Calculated properties

- TiSSe, sheet: DFT (PBE) ΔHf -1.08 eV atom⁻¹